At the DFT (PBEsol) level, the (110) surface of V<sub>3</sub>CoNi<sub>2</sub> [P4/mmm] (5.3 Å film) shows a work function φ of 4.51 eV. According to r2SCAN meta-GGA, the (11-20) surface of In<sub>4</sub>PAs<sub>3</sub> [R-3m] (9.9 Å film) has a work function φ of 4.74 eV. According to r2SCAN meta-GGA, the (010) surface of Sc<sub>2</sub>FeSi<sub>2</sub> [C2/m] (3.9 Å film) has a work function φ of 3.82 eV. According to r2SCAN+rVV10, the (010) surface of FeTi2Si2 [C2/m] (7.5 Å film) has a work function φ of 4.47 eV. At the HSE06 hybrid DFT level, the (001) surface of YNi<sub>2</sub>Zn [Pmma] (13.0 Å film) shows a work function φ of 3.43 eV. At the r2SCAN+rVV10 level, the (11-20) surface of FePd<sub>3</sub> [R-3m] (6.8 Å film) shows a work function φ of 4.58 eV. At the BEEF-vdW level, the (11-20) surface of ScZrCu<sub>4</sub>Ga<sub>2</sub> [P-6m2] (4.2 Å film) shows a work function φ of 4.33 eV. According to HSE06 hybrid DFT, the (100) surface of BaPt<sub>2</sub>Ga<sub>2</sub> [P4/nmm] (8.9 Å film) has a work function φ of 3.31 eV. At the HISS level, a 2D sheet of CrMnSe<sub>4</sub> [P2/m] (2 layers) shows a work function φ of 6.33 eV. At the SG4 level, the (10-10) surface of Mo<sub>2</sub>CoNi<sub>2</sub>Si<sub>4</sub> [P-3m1] (13.0 Å film) shows a work function φ of 4.64 eV. At the DFT-LDA level, the (001) surface of BaIr<sub>2</sub> [P4<sub>3</sub>32] (6.7 Å film) shows a work function φ of 2.69 eV. At the HSE06 hybrid DFT level, the (111) surface of AuAg3In8 [Pm-3m] (3.8 Å film) shows a work function φ of 4.16 eV. At the DFT (PBEsol) level, the (010) surface of Ta<sub>3</sub>NbV [C2/m] (4.5 Å film) shows a work function φ of 4.60 eV. According to r2SCAN meta-GGA, the (101) surface of Ta<sub>4</sub>FePt [P4/mcc] (3.9 Å film) has a work function φ of 4.16 eV. According to r2SCAN+SOC, the (110) surface of Ta<sub>3</sub>Ag<sub>2</sub> [I4/mmm] (7.1 Å film) has a work function φ of 4.57 eV. According to HSE12s, a (010) slab of ZrRuIn (about 12 Å thick ({001} on the underlying tetragonal axes), with Ga for the outermost In) has a work function φ of 3.21 eV. According to HSE06 hybrid DFT, the (110) surface of V<sub>8</sub>Mo<sub>3</sub> [C2/m] (7.9 Å film) has a work function φ of 4.09 eV. According to r2SCAN meta-GGA, the (100) surface of CaAg<sub>2</sub>Ge<sub>2</sub> [I4/mmm] (8.6 Å film) has a work function φ of 3.93 eV. According to r2SCAN meta-GGA, a (11-20) slab of TiAuAl (about 11 Å thick, with Sn for the outermost Al) (remark: doubtful) has a work function φ of 4.46 eV. According to r2SCAN meta-GGA, the (100) surface of HfZrNb2Si2 [I4mm] (7.6 Å film) has a work function φ of 3.95 eV. At the r2SCAN meta-GGA level, the (100) surface of LaCoNiAs2 [I-4m2] (4.1 Å film) shows a work function φ of 4.55 eV. According to r2SCAN+D3(BJ)-ATM, the (100) surface plane of RbK2PtO4 [I-4m2] (12.7 Å film) has a work function φ of 4.54 eV. According to HSE06 hybrid DFT, the (010) surface of Au<sub>3</sub>InSbBi [P2<sub>1</sub>/m] (4.1 Å film) has a work function φ of 4.39 eV. At the DFT (PBEsol) level, the (100) surface of LaPd2GaGe [P4/nmm] (8.6 Å film) shows a work function φ of 3.98 eV. According to vdW-DF2, the (101) surface of TiAu2 [I4/mmm] (6.3 Å film) has a work function φ of 4.62 eV. According to HSE06 hybrid DFT, the (100) surface of Co<sub>2</sub>NiAl [I-4m2] (3.6 Å film) (remark: doubtful) has a work function φ of 4.07 eV. According to r2SCAN+SOC, the (110) surface of Ta5W3 [P4/mmm] (4.6 Å film) has a work function φ of 4.67 eV. According to optB88-vdW, the (100) surface of CrB-type NbB [Cmcm] (6.6 Å film) has a work function φ of 4.34 eV. In the lab, NbB (Cmcm) shows a work function of 3.58 eV (extrapolated to 0 K from linear high-temperature dependence). According to MGGAC, the (101) surface of Mg<sub>5</sub>Ag<sub>4</sub>Zn [P4/mmm] (9.8 Å film) has a work function φ of 3.71 eV. At the MGGAC level, the (10-11) surface of Ca4Au2Ge [R-3m] (8.6 Å film) shows a work function φ of 2.67 eV. According to HISS, a (311) film of PtAl2 (about 7 Å thick, with In for the outermost Al) has a work function φ of 4.44 eV. According to DFT-LDA, the (11-20) surface of Mg3Ni2In2 [R-3m] (11.2 Å film) has a work function φ of 4.35 eV.